DFT results

Within rev-vdW-DF2, SiH3SiH2SiH2 adsorbed on the I-precovered (5.6 nm⁻²), Si-terminated (112) surface of tetragonal MoSi2 (1.24 nm² cell) (remark: the surface itself rearranges; the layer rearranges into a higher form than its reference, and a lower one may exist; the search may have missed a lower arrangement of the layer) is found to have a net Bader charge on the adsorbate of 0.07 e, a work function change on adsorption of -0.17 eV and a highest harmonic wavenumber of the adsorbate of 2158 cm-1.
SiH3CH3 adsorbed on Ni/Si-terminated NiSi(111) precovered with 1.7 CH2CHCH2 per nm² (1.16 nm² cell) was studied in rev-vdW-DF2, where its net Bader charge on the adsorbate equals -0.02 e, its work function change on adsorption equals -0.20 eV and its highest harmonic wavenumber of the adsorbate equals 3019 cm-1.
Within rev-vdW-DF2, SiH3SiHSiH3* on Si-terminated TaSi2(10-12) precovered with 11.8 Si*/nm² (1.53 nm² cell) is found to have a net Bader charge on the adsorbate of 0.13 e, a work function change on adsorption of -0.28 eV and a highest harmonic wavenumber of the adsorbate of 2158 cm-1.
Within r²SCAN+rVV10, the CpZr(NMe2)3 precursor adsorbed on clean Ti(0001) (coverage 0.84 per nm², intact) (remark: partly dissociated, with a bond stretched by over 18%; may include a change of the slab's magnetic state; the slab's magnetism is unchecked; the slab's magnetism is probably much exaggerated; at best metastable, as a reacted form is lower in r2SCAN+rVV10; some Bader basins are ill defined) is found to have a net Bader charge on the adsorbate of -3.36 e.
Within rev-vdW-DF2, NO on CH3-precovered Ru(0001) (5.9 CH3/nm²) (1.02 nm² cell) is found to have a net Bader charge on the adsorbate of -0.77 e, a work function change on adsorption of 0.49 eV and a highest harmonic wavenumber of the adsorbate of 1327 cm-1.
Within r²SCAN+rVV10, RuCp2 adsorbed on α-cristobalite SiO2(101) with 4.9 Si-H per nm² (coverage 0.61 per nm², intact) is found to have a net Bader charge on the adsorbate of 0.00 e and a vacuum level shift on adsorption of -0.06 eV.
acac adsorbed on Al-terminated θ-CuAl2(001) precovered with 10.9 Al per nm² (1.83 nm² cell, acac: acetylacetonate) was studied in rev-vdW-DF2 (remark: the surface itself rearranges; the layer rearranges into a higher form than its reference, and a lower one may exist), where its net Bader charge on the adsorbate equals -2.62 e, its work function change on adsorption equals -0.44 eV and its highest harmonic wavenumber of the adsorbate equals 3041 cm-1.
Within rev-vdW-DF2, SiH3SiH2SiH2 adsorbed on Si-terminated NiSi2(111) precovered with 5.2 CH2CHCH2 per nm² (1.15 nm² cell) (remark: the surface itself rearranges; the layer has a lower arrangement that the search missed; the search may have missed a lower arrangement of the layer) is found to have a net Bader charge on the adsorbate of -0.01 e, a work function change on adsorption of 0.16 eV and a highest harmonic wavenumber of the adsorbate of 2208 cm-1.
cyclo[C(CH2CH3)(SiH)CHCHCHCH] adsorbed on Co/Si-terminated CoSi2(110) was studied in rev-vdW-DF2, where its net Bader charge on the adsorbate equals -0.86 e, its work function change on adsorption (one adsorbate per 1.21 nm²) equals -0.61 eV and its highest harmonic wavenumber of the adsorbate equals 3086 cm-1.
Within r²SCAN+rVV10, NF3 adsorbed on hydroxylated wurtzite ZnO(0001), with 5.6 bridging OH per nm² (coverage 0.92 per nm², intact) (remark: the slab has an unscreened polarization field; at best metastable, as a reacted form is lower in r2SCAN+rVV10) is found to have a net Bader charge on the adsorbate of -0.04 e and a vacuum level shift on adsorption of 0.07 eV.
Within r²SCAN+rVV10, dicobalt hexacarbonyl tert-butylacetylene adsorbed on bare β-Ga2O3(010) (coverage 0.73 per nm², intact) (remark: the surface is metastable, as it has a lower form) is found to have a net Bader charge on the adsorbate of 0.14 e and a vacuum level shift on adsorption of -1.06 eV.
Within rev-vdW-DF2, Al(CH3)2Cl adsorbed on Al-terminated Al3Ta(110) precovered with 8.6 CH3O per nm² (1.4 nm² cell) (remark: an adsorbed state may be short-lived; the layer has a lower arrangement that the search missed) is found to have a net Bader charge on the adsorbate of 0.00 e, a work function change on adsorption of 0.31 eV and a highest harmonic wavenumber of the adsorbate of 3011 cm-1.